At the DFT-PBE level, ScInN2 [P4/mmm] (+1.5% uniaxial strain along [001]) shows a me* of 0.09 m₀.
According to DFT-PBEsol, ordered AlP0.5As0.5 [#46] has a me* of 0.30 m₀.
At the PBE+D3 level, ordered Sn0.5Ge0.5N [#46] ((001)-plane biaxial strain: -1%) (remark: doubtful: the differences between the cells may be largely numerical noise or rounding) shows a me* of 0.26 m₀.
According to GLLB-SC, SrSi6N8 [#44] has a me* of 1.57 m₀.
At the GFN1-xTB (tight binding) level, ordered Hf0.25Ti0.75O2 [#12] (uniaxial strain ∥ [001]: -1.5%) (remark: doubtful) shows a me* of 1.30 m₀.
At the DFT-PBEsol level, ordered Sc0.6In0.4N [#12] (uniaxial strain ∥ [001]: +1%) (remark: doubtful: the differences between the cells may be largely numerical noise or rounding) shows a me* of 0.51 m₀.
At the DFT (LDA) level, Sr3Si2P4 [#15] shows a me* of 0.40 m₀.
At the DFT-PBE level, Ca2PI [#166] (uniaxial strain ∥ [11-20]: +2.4%) (remark: doubtful) shows a me* of 0.49 m₀.
At the DFT-PBEsol level, Cs2Ni3P2I2 [Fmm2] shows a me* of 0.77 m₀.
According to GFN1-xTB (tight binding), B6N5As [#155] (P = 4.5 GPa) has a me* of 0.78 m₀.
At the DFT-PBEsol level, Na6Se2O8FCl [Fm-3m] shows a me* of 0.55 m₀.
According to DFT (r2SCAN), Na6ZnS4 [#186] has a me* of 0.30 m₀.
According to mBJ, ordered W0.75Mo0.25Se2 [#25] (remark: doubtful) has a me* of 0.77 m₀.
At the DFT-PBE level, hexagonal La2O2S [P-3m1] (+2.4% biaxial strain in the (10-10) plane) (remark: doubtful) shows a me* of 1.13 m₀.
At the DFT-PBEsol level, wurtzite CdTe [P63mc] shows a me* of 0.05 m₀. Measurements on CdTe (phase not stated) find an electron mass of 0.096 m_e (conduction band minimum at k=0).
At the rev-vdW-DF2 level, AcCl3 [#176] (constrained to the AcBr3 lattice) shows a me* of 1.39 m₀.